Compound	Space group	System	Functional	Remark	Result	experiment
Hg1 Na4 P2	R-3m, rhombohedral	-	r2SCAN	-	ΔEf -0.47 eV/atom	-
LaH2F	P6/mmm	+2% uniaxial strain along [11-20], other dimensions held	MS2	-	strain energy Es 2.070 meV/atom; uniaxial stress (tension positive) 2.088 GPa	-
GeSi4C5	Cm	-	PET-MAD-S 1.6 (machine-learned potential)	-	GH 170.9 GPa; E_VRH 399.4 GPa; Poisson's ratio (Hill) 0.169; empirical-model Hv 25.81 GPa; isotropic aggregate VP 10.60 km s⁻¹; polycrystalline shear wave velocity 6.690 km s⁻¹	-
ordered Sc0.5Ga0.5N	R-3m, rhombohedral	-	PBE	-	volumetric mass density 5.562 g/cm^3; average nearest-neighbor distance 2.188 Å; lattice parameter a 3.142 Å; length of lattice vector c 14.95 Å; mean bond length between the Ga site and its 6 nearest neighbours 2.176 Å	-
Co1 Ni2	Fm-3m, cubic	-	PBEsol	-	atomic volume 12.4 Å³ per atom	-
Se (selenium)	Pbam, orthorhombic	-	PBEsol+D3(BJ)	doubtful: it relaxed to a cell whose proportions differ from the given one's by over 8%	density of states within about 0.2 eV of the Fermi energy 0.464 states/eV per atom; mean Fermi speed 11.88 10⁵ m/s; E − E(C2/m) 3.11 meV/atom	-
fcc ruthenium	-	-	PBE	-	DOS(EF) 1.125 states/eV per atom; mean Fermi speed 6.555 10⁵ m/s	-
FeI2	-	sheet	r2SCAN	-	E_vac − EF 5.08 eV	-
Co2 Ni1 Ru1 Si8	R3m, rhombohedral	-1% biaxial strain in the (10-10) plane	PBE	-	density of states within about 0.4 eV of the Fermi energy 0.324 states/eV per atom; strain energy Es 2.085 meV/atom; average in-plane stress (tensile positive) -2.402 GPa	-
ZnSnO3 (zinc metastannate)	R3c, rhombohedral	-	rev-vdW-DF2	-	me* 0.16 m0	-
ordered Hf0.75Ti0.25N	I4/mmm, tetragonal	+2.4% biaxial strain in the (001) plane	LDA	-	density of states within about 0.2 eV of the Fermi energy 0.373 states/eV per atom	-
HfNb2GeO8	Cm	-	HSE06@PBE	-	calculated direct gap Eg,dir 3.104 eV	-
Pt2 Se1 Te5 Ti1	P3m1, trigonal	on the lattice of HfPt2SeTe5	PBE+D3(BJ)	-	calculated E_gap 0.00 eV	-
Hf1 Se4 Sn1	-	free-standing 2D crystal, +2% uniaxial strain along a shortest lattice vector	PBE	-	density of states within about 0.2 eV of the Fermi energy 0.202 states/eV per atom; uniaxial membrane stress (negative in compression) 0.808 N/m	-
Lu4ScGaAl2O12	R3	-1.2% uniaxial strain along [1-100]	SevenNet-0 (machine-learned potential)	-	atomic volume 11.6 Å³ per atom	-
Mg4 Ni6 O13	Fmm2, orthorhombic	-	PBE+U	-	lattice parameter a 12.03 Å; b-axis length 12.04 Å; length of lattice vector c 8.498 Å	-
In2 Lu1 Sm1	Fm-3m, cubic	-	r2SCAN	not the ground state	atomic volume 27.1 Å³ per atom	-
S4 Sn1 V1	-	free-standing 2D crystal, -0.75% biaxial strain in its plane	PET-OMat-S (machine-learned potential)	-	strain energy Es 1.099 meV/atom; avg. in-plane σ2D (tension > 0) -0.657 N/m	-
Pd5 Zr1	F-43m, cubic	-	PET-OMat-S (machine-learned potential)	-	incompressibility 159 GPa	-
ordered Sc0.5In0.5N	P4/mmm, tetragonal	at 3 GPa	SevenNet-0 (machine-learned potential)	-	lowest optical phonon frequency at Γ (imaginary shown as negative) 153.2 cm^-1	-
α-quartz silica	P3_121, trigonal	-3% biaxial strain in the (0001) plane	PBEsol	-	out-of-plane strain normal to (0001) 0.650 %	-
Au2 Cu1 In1 Sn4	P2/m, monoclinic	+1.5% uniaxial strain along [100]	PBEsol	-	density of states within about 0.2 eV of the Fermi energy 0.419 states/eV per atom; strain energy Es 1.014 meV/atom; uniaxial stress (tension positive) 0.945 GPa	-
BP (boron phosphide)	P6_3/mmc, hexagonal	-	rev-vdW-DF2	doubtful	GH 50.20 GPa; E_VRH 122.5 GPa; elastic constant C11 410.2 GPa; elastic constant C12 110.3 GPa; elastic constant C13 -0.95 GPa; elastic constant C33 30.30 GPa	BP (F-43m): shear modulus 136 GPa, Young's modulus 324 GPa
Mg1 Ta1	Pm-3m, cubic	-	PBE	-	atomic volume 18.6 Å³ per atom	-
4H-silicon carbide	-	-	PBEsol	-	lattice parameter a 3.080 Å; length of lattice vector c 10.08 Å; volumetric mass density 3.216 g/cm^3; average nearest-neighbor distance 1.886 Å; shortest Si–neighbor distance in the first coordination shell 1.884 Å; largest Si–ligand distance in the first coordination shell 1.896 Å	a = 3.08 Å (4H, may contain about 1 at% Al, X-ray diffraction), density 3.21 g/cm³ (4-layer polytype, ceramic, sintered, mixed 4H/6H, powder with 0.6 wt% O)
Sc3GaN4	Cmmm	-	PET-MAD-S 1.6 (machine-learned potential)	-	ΔEf -1.69 eV/atom	-
ordered Si0.5Ge0.5	P-6m2, hexagonal	-1.5% biaxial strain in the (10-10) plane	Tersoff (force field)	-	atomic volume 20.8 Å³ per atom	-
F3 I1 Sn2	Cmcm, orthorhombic	-	LDA	doubtful	me* 0.57 m0	-
Al1 As1 In1 P1	Pmm2, orthorhombic	-	PBEsol	-	ΔEf -0.34 eV/atom	-
ordered GeS0.25Se0.75	Pm, monoclinic	at 2 GPa	rev-vdW-DF2	-	me* 0.19 m0	-
Br1 Cs1 I2 Sn1	Imma, orthorhombic	C2/m order	r2SCAN	-	relative energy vs. P4/mmm ordering 3.608 meV/atom	-
Mo1 Se1 Te1	P-6m2, hexagonal	-	PBE	doubtful: it includes the strain energy of another functional's geometry	ΔEf -0.38 eV/atom	-